Ge3S2Se3Te (space group P3m1), on the lattice of Hf3S2Se3Te | HSE12s+SOC | D(E) averaged from about 0.2 eV below to about 0.2 eV above E_F: 0.314 states/eV per atom
Ca2NiPtGa (space group Imm2), pressurized to 6 GPa | HSE06 | D(E) averaged from about 0.2 eV below to about 0.2 eV above E_F: 0.360 states/eV per atom